First-principles data

1. fcc Rh Σ5(001) twist GB with S solute, substituted for Rh, areal solute concentration 1.38 atoms/nm²: r2SCAN meta-GGA nearest-neighbor S-Rh distance (shortest) 2.21 Å, net Bader charge of the S solute atom -0.30 e, expansion normal to the boundary relative to the clean boundary 0.00 Å